Computed values

compound, symmetry, method, result
Ta₂Ti₅, C2/m, r²SCAN, average distance from the Ti site to its first coordination shell 2.943 Å
CN₃TiW₃, P3m1, PBEsol, D(E) averaged from about 0.2 eV below to about 0.2 eV above EF 0.432 states/eV per atom